DFT results

We ran r2SCAN on CeHg4LaMg2 in #166 and found that its E_f is -0.53 eV/atom.